Computed values

## CNI (#160)
rev-vdW-DF2 results
E_f: 0.57 eV atom⁻¹
experiment: formation enthalpy = 166.1 kJ/mol (298.15 K)

## Li₅TiP₃ (#44)
r2SCAN meta-GGA results
density: 1.93 g/cc
ΔE vs. competing phases: -4 meV atom⁻¹
cohesive energy: 3.42 eV atom⁻¹

## Na2LiDyCl6 (R3)
r2SCAN+rVV10 results
E_f: -2.36 eV atom⁻¹

## Tl₂ThF₆ (#189)
r2SCAN+rVV10 results
E_f: -3.37 eV atom⁻¹

## KLuGeS4 (P21)
r2SCAN meta-GGA results
density: 3.94 g/cc
ΔE vs. competing phases: 4 meV atom⁻¹
cohesive energy: 4.39 eV atom⁻¹

## Cs₂MnFeCl₆ (#164), element: Fe
PBEsol+U+V results
average Hubbard interaction ⟨U⟩ by the linear-response (LR) method: 5.34 eV
metal–ligand Hubbard ⟨V⟩ (LR): -0.05 eV
d character of the VBM (PBEsol+U+V): 21 %

## Ag5Fe3In2S10 (Pm)
r2SCAN meta-GGA results
magnetic moment: 0.00 μ_B/atom

## BaLaSbO₄ (#107)
r2SCAN meta-GGA results
density: 5.97 g/cc
ΔE vs. competing phases: 197 meV atom⁻¹
cohesive energy: 5.45 eV atom⁻¹